{"formula": "amorphous HfO2 and amorphous SiO2 between TiN(001) electrodes with 1.7 more O per nm²", "case": "mean line of the regular Si atoms 3 to 5.5 Å from the metal in the amorphous SiO2 in a stack", "xc": "PBEsol on r2SCAN geometries", "remark": "one small model of the interface; the frozen core made Si's shifts 12% too large in test molecules", "standard deviation of the site-resolved initial-state Si 2p XPS shifts [eV]": 0.30}